ZnCd5Te6 (P31m) | HSE06@PBE | theoretical direct band gap 1.459 eV
Zn2Hg2S3Se (P3m1) | PBE0 | theoretical direct band gap 1.156 eV